Calculated properties

compound  case  method  remark  ω_harm [cm⁻¹]
aminated monoclinic HfO2(001), with 3.8 bridging NH2 and 3.8 bridging OH per nm²  band of the bend of OH bonded to two Hf (the higher in wavenumber of 2 such; one mode per cell) at the reacting site before the step N-H* + SiMe3(NMe2) → N-SiMe3* + HNMe2, 1.1 nm² cell  DFT-PBEsol  such values missed their lab check in r2SCAN+rVV10  1204